Formula & Symmetry & System & Theory & Typical spacing from one sulfur atom to the closest other sulfur atom [Å] & Typical distance d(S–N) to the closest N atom [Å] & Typical distance d(S–Zr) to the closest Zr atom [Å] & Typical spacing from one nitrogen atom to the closest other nitrogen atom [Å] & Typical distance d(N–Zr) to the closest Zr atom [Å] & Typical spacing from one zirconium atom to the closest other zirconium atom [Å] \\
\hline
ZrN & Fm-3m & randomly placed S atoms on N sites, 2.9 per 100 lattice sites, or 6% of the N sites & PBEsol & 4.94 & 3.21 & 2.46 & 3.20 & 2.28 & 3.13 \\